Formula & System & Method & Remark & EA_adiab [eV] & Vertical detachment energy of the anion [eV] \\
\hline
gaseous InF3(CO) & name: carbonyltrifluoroindium & B2GP-PLYP-D3(BJ)//ωB97X-D3(BJ) & not checked against measurements; the ion is at best metastable & 1.95 & 3.10 \\